Within optB86b-vdW on r2SCAN geometries, dissolved Pd in Ti (P63/mmc) (remark: the same calculation in r2SCAN missed its lab check; this route is in doubt) is found to have an equilibrium activation energy of diffusion as an interstitial, from its most stable site of 2.47 eV.
Within PBEsol on r2SCAN geometries, Ir in solid solution in tantalum nitride Ta<sub>4</sub>N<sub>5</sub> (#87) (chemical potentials bounded by the elemental phases or spontaneous vacancy formation, competing compounds not considered) (remark: not checked against measurements) is found to have an equilibrium activation energy of diffusion as an interstitial, from its most stable site (Ta-rich) of 7.13 eV and an equilibrium activation energy of diffusion as an interstitial, from its most stable site (N-rich) of 6.07 eV.
Ta in solid solution in NbN (niobium nitride) (#187) (chemical potentials bounded by the elemental phases or spontaneous vacancy formation, competing compounds not considered) was studied in RPBE on r2SCAN geometries (remark: not checked against measurements; the whole cell distorts, so it may depend on the cell's size; this route is in doubt), where its equilibrium activation energy of diffusion as an interstitial, from its most stable site (Nb-rich) equals 13.51 eV and its equilibrium activation energy of diffusion as an interstitial, from its most stable site (N-rich) equals 15.42 eV.
Within RPBE on r2SCAN geometries, Ir in solid solution in TiN (titanium nitride) (#225) (chemical potentials bounded by the elemental phases or spontaneous vacancy formation, competing compounds not considered) (remark: not checked against measurements) is found to have an equilibrium activation energy of diffusion as an interstitial, from its most stable site (Ti-rich) of 5.84 eV and an equilibrium activation energy of diffusion as an interstitial, from its most stable site (N-rich) of 7.04 eV.